Simulation summary

r²SCAN run on beta-Si3N4 in P63/m, Ir on Si's site, net spin 0 μB at charge +1 and 1 μB at charge 0 (remark: such values missed their lab check) finished: emission FWHM at 0 K for electron capture in charge state +1 = 0.51 eV